{"compound": "clean TiN(100)", "system": "intact adsorbed H2O, 0.86 nm⁻² coverage", "method": "r2SCAN on r2SCAN+rVV10 geometries", "work function with the adsorbate [eV]": 2.57}